Calculations on ScTiMn4 in F-43m (spins parallel) with PBEsol yield a net moment of 0.26 μB per atom.
Calculations on NdLa3Te4Cl4 in Pmm2, No. 25 with HSE06 yield a net moment of 0.25 μB per atom.
With HSE06, we obtain for Ni5Cu5Co2 in C2/m, No. 12 a net moment of 0.66 μB per atom.
Calculations on Fe4IrGa5 in P4/mmm (on the lattice of Fe4IrAl5) with r2SCAN yield a net moment of 0.76 μB per atom.